Calculated properties

Compound; Symmetry; Theory; Result
ScRhIrIn intermetallic; #216; r2SCAN; "mean Sc Bader volume 9.6 Å^3; mean Rh Bader volume 18.9 Å^3; mean Ir Bader volume 22.3 Å^3; mean In Bader volume 15.0 Å^3"
HgOsBr6 (mercury osmium bromide); #15; r2SCAN+rVV10; "mean Hg Bader volume 25.9 Å^3; mean Os Bader volume 15.3 Å^3; mean Br Bader volume 33.4 Å^3"
Zn4Ga4Al intermetallic; #139; r2SCAN; "mean Zn Bader volume 14.9 Å^3; mean Ga Bader volume 17.5 Å^3; mean Al Bader volume 13.3 Å^3"
Sr3CaI8 (strontium calcium iodide); #166; r2SCAN+rVV10; "mean Sr Bader volume 20.4 Å^3; mean Ca Bader volume 14.8 Å^3; mean I Bader volume 55.6 Å^3"